Computed values

O₂Si-back-bonded Si dangling bond near the SiO2/Si(111) interface, 1.4 Å into the amorphous SiO2 from interface 1 by TASK (remark: one site in one model; one charge is only metastable; the same calculation in HSE06 missed its lab check) => transition level above valence band of Si (0/-1) 1.55 eV
interstitial H near the interfaces of the HfO2/SiO2 stack on Si(001), 0.2 Å into the Si from interface 1, the upper (001) face of Si against SiO2, bonded to 2 Si at charge +1, bonded to 1 Si at charge -1 by HISS (remark: one site in one model; the same calculation in HSE06 missed its lab check) => transition level above valence band of Si (+1/0) 0.83 eV, transition level above valence band of Si (0/-1) 1.28 eV
a regular Si-Si bond near the interface of Si4O5N2 on Si(001), 1.0 Å into the Si from interface 1 by r²SCAN (remark: one site in one model; one charge is only metastable; the same calculation in HSE06 missed its lab check) => transition level above valence band of Si (+2/0) -0.81 eV
interstitial H near the interface of Si3N4 on Si(001), 1.0 Å into the Si from interface 1, bonded to 1 N at charge +1, bonded to 1 Si at charge -1 by TASK (remark: one site in one model; a metastable level in HSE06; the same calculation in HSE06 missed its lab check) => transition level above valence band of Si (+1/0) 0.74 eV, transition level above valence band of Si (0/-1) 0.23 eV